TiTaZr2Si4 [Pm, no. 6] (2 + 2 superlattice) was studied in GGA-PBEsol, where its mean atomic volume equals 16.0 A^3/atom.